First-principles data

α-cristobalite SiO2(101) with 4.9 single silanols per nm², band of the bend of CH bonded to two C and Hf (mixed with the C-C stretch of CH bonded to two C and Hf; the 4th highest in wavenumber of 6 such; 2 modes per cell) at the reacting site after the step O-Hf(C5H5)(NMe2)2* → O-HfH(C5H5)(NMe2)* + MeN=CH2 (earlier: HfCp(NMe2)3 binds at O-H and loses NMe2 as HNMe2), 1.6 nm² cell by DFT-PBEsol (remark: not checked against measurements; the product may have lower forms; rough, from few k-points) → in-plane IR intensity per cell (x + y) 21 km/mol
Si(100)-(2×1), with one H on each dimer atom, band of the bend of SiH bonded to three Si (10 modes per cell) at the reacting site before the step Si-H* + MoCl5 → Si-MoCl4* + HCl, 1.2 nm² cell by DFT-PBEsol (remark: not checked against measurements) → infrared band strength per cell for out-of-plane polarisation 0.6 km/mol
(0001) surface of β-Si3N4 bearing 6.0 NH2 and 6.0 NH per square nanometer, band of the bend of NH bonded to two Si (the lower in wavenumber of 2 such; one mode per cell) at the reacting site before the step N-H* + SiMe3Cl → N-SiMe2Cl* + CH4, cell area 1.5 nm² by r²SCAN+rVV10 (remark: not checked against measurements; less sure, as it couples to atoms that were held) → infrared band strength per cell for out-of-plane polarisation 0.1 km/mol
hydroxylated α-Al2O3(0001) slab bearing 15.3 bridging OH per square nanometer of surface, band of the skeletal bend at CH bonded to two C (mixed with the skeletal bend at C bonded to three C; one mode per cell) at the reacting site after the step O-H* + Hf(MeCp)2Me(OMe) → O-Hf(MeCp)2(OMe)* + CH4, cell area 1.4 nm² by r²SCAN+rVV10 (remark: not checked against measurements; the product may have lower forms) → infrared band strength per cell for out-of-plane polarisation 2.4 km/mol
AlN(10-10), with one F on each top Al and one H on each top N, band of the bend of NH bonded to three Al (12 modes per cell), 0.9 nm² cell by r²SCAN+rVV10 (remark: not checked against measurements) → infrared band strength per cell for out-of-plane polarisation 41 km/mol